compound; symmetry; system; method; result
In3AsSe2S; Cm, No. 8; carriers: holes; HSE06 with spin-orbit coupling where it matters, at 300 K; HSE06 density-of-states hole mass mdh 1.76 mₑ
HgSnS3; P21/m; -; HSE06 with spin-orbit coupling where it matters, at 300 K; HSE06 density-of-states hole mass mdh 1.43 mₑ
Ga2Se5; C2/m, No. 12; -; DFT-HSE06; "HSE06 density-of-states hole mass mdh 1.41 mₑ; HSE06 hole complexity factor 5.2; mh* in the lightest direction (HSE06) 0.22 mₑ; largest eigenvalue of the HSE06 hole effective mass tensor 3.93 mₑ; smallest HSE06 direct gap between the top two valence bands near the band edge 0.37 eV; assured HSE06 complexity factor for holes 5.1"
BaAg2SnS4; I222, No. 23; -; HSE06 with spin-orbit coupling where it matters, at 300 K; HSE06 density-of-states hole mass mdh 0.48 mₑ